O/Mo(110) (2×1), θ = 0.5 ML, threefold-hollow adsorption, one impact of a neutral 25 eV Kr atom, normal incidence, aimed 0.1 Å from the highest Mo atom, on a line passing 1.77 Å from an O 1.1 Å above the top and 1.78 Å from an O 1.1 Å above the top, slab at 0 K
functional: r2SCAN molecular dynamics
remark: not checked against measurements; one trajectory, not a mean
final translational energy E_f of scattered Kr: 3.21 eV
Kr energy retention on reflection: 12.9 %
final polar angle of the scattered Kr atom relative to the surface normal: 35 °
scattering angle of reflected Kr relative to the incident direction: 145 °